Calculations on a surface Zn atom (bonded to 3 O, and to Cl of the adsorbate; 0.1 Å above the adsorbate-free surface's top heavy atom; one of 3 alike) beside the adsorbed product of the step TiCl3* → TiCl2* + Cl* (earlier: TiCl4 dissociates at its bond to Cl) on bare wurtzite ZnO(10-10) surface (coverage 0.75 per nm²) with r²SCAN ΔSCF on r²SCAN+rVV10 geometries (remark: its lab check passed, but had no case like this; the product may have lower forms) yield a Zn 2p3/2 core-level shift with respect to the substrate line of 0.61 eV, an initial-state term of ΔE_B(Zn 2p3/2) relative to the substrate line of 0.53 eV and a final-state (screening) contribution to the Zn 2p3/2 binding energy shift from the substrate line of 0.08 eV.